Computed values

crystal	space group	system	method	remark	substitution energy [eV]
Ruddlesden-Popper Sr2TiO4	I4/mmm	Ce substituting for Ti, 1 in 5	hybrid DFT (HSE06)	doubtful: it includes the strain energy of another functional's geometry	1.36
Ba$_{2}$Au$_{3}$CuAs$_{4}$	C222	gold-site cadmium (5-fold site), substituted fraction x = 1/9	PET-OMAD-S (machine-learned potential)	-	0.25
germanium(II) fluoride (GeF$_{2}$)	P2$_{1}$2$_{1}$2$_{1}$	germanium-site bismuth, substituted fraction x = 1/8	DFT (r2SCAN)	doubtful: it includes the strain energy of another functional's geometry	0.82
B2 TiCo	-	titanium-site chromium, substituted fraction x = 1/16	MACE-MPA-0 (machine-learned potential)	-	1.17